We ran r²SCAN on Sn2SiGe3 (Cm) and found that its calculated band gap is 0.0 eV. We ran RPBE on Ga3Al3P5As (P3m1) (-0.5% biaxial strain in the (0001) plane) and found that its calculated band gap is 1.3 eV. When Ga3AlAsSb3 (R3m) is calculated with PBE0, the calculated band gap is 1.5 eV. We ran LAK on Si4GeC3 (P-43m) (uniaxially strained by +1% along [111], zero transverse strain) and found that its calculated band gap is 0.0 eV.